Simulation summary

* AuPdY(010) surface (space group Cmcm, orthorhombic): r²SCAN vacuum work function 4.18 eV
* Nb₁₄S₅(103) surface (space group Pnma, orthorhombic): r²SCAN+rVV10 vacuum work function 3.85 eV